Calculated properties

According to DFT (r2SCAN), Mg$_{3}$Pt$_{2}$Au (space group P4/mmm) has a width of hyperbolic range of 0.00 eV and a mean interband ε2 from 800 to 2500 nm of 42.
According to r²SCAN+U, Ac$_{3}$Ni$_{2}$MnO$_{9}$ (space group P$\bar{3}$m1) has a states at the Fermi level of 0.068 per eV per atom.